Simulation summary

[DFT-PBEsol] Zr2TiNb2N5 (I4mm), (110)-oriented surface, 4.4 Å film: density of states within about 0.2 eV of the Fermi level = 0.553 states/eV per atom
[hybrid DFT (HSE06)] Sr3Mg2Cu2As4 (P-3m1), substitutional In on the Mg site, 1 in 8 (remark: doubtful: it includes the strain energy of another functional's geometry): substitution energy = 1.93 eV
[DFT-PBEsol] Rh2Pt5 (C2/m), (001) surface, 12.2 Å film: computed band gap = 0.00 eV
[DFT (r2SCAN)] Hf4MoPd3 (P4/mmm), neutral Hf vacancy (8-fold site), 32-atom cell: density of states within about 0.4 eV of the Fermi level = 0.750 states/eV per atom
[HSE12s] ScPt4Al3 (R-3m), (11-20)-oriented surface, 8.6 Å film: computed band gap = 0.00 eV
[hybrid DFT (HSE06)] Rh5Ni (P4/mmm), (110) surface, 7.5 Å film: computed band gap = 0.00 eV
[v2-sregTM] La2Sb (P4/nmm): density of states within about 0.2 eV of the Fermi level = 1.145 states/eV per atom
[mBEEF] Ru3Pt2Ag (Cm), (010) surface, 6.8 Å film: work function = 4.68 eV
[GAM] D019 WIr3 (P63/mmc), Fe substituting for W, 1 in 6: density of states within about 0.4 eV of the Fermi level = 0.528 states/eV per atom, spin polarisation near the Fermi level = 1.33 %, net spin moment of the cell = 4.773 μB, largest spin moment on one atom = 3.338 μB
[DFT (r2SCAN)] NiTa2O6 (P42/mnm), substitutional Ca on the Ta site, 1 in 8: computed widest gap near the Fermi level = 0.422 eV
[DFT-PBEsol] Mg3RhPd2Ga3 (P-62m), neutral Mg vacancy, 27-atom cell, from the pure elements: formation energy = 1.96 eV
[rev-vdW-DF2] TaIr3 (R-3m) (remark: doubtful: it includes the strain energy of another functional's geometry): formation energy = -0.68 eV/atom